MgTaAu2 (I4/mmm) / HISS / density of states within about 0.2 eV of the Fermi level: 0.355 states/eV per atom / mean Fermi velocity: 6.329 10⁵ m/s
PtZn₃ (P6₃/mmc) / PBEsol / formation energy: -0.4 eV per atom
rock-salt SrO (Fm-3m), biaxially strained by +2.4% in the (110) plane / r2SCAN / energy relative to the unstrained cell: 11.07 meV/atom / mean in-plane stress, positive in tension: 4.313 GPa
Li₂BaSe₂ (I4/mmm), fixed Li₂BaTe₂ cell / DD-r2SCANH / calculated smallest direct gap: 3.394 eV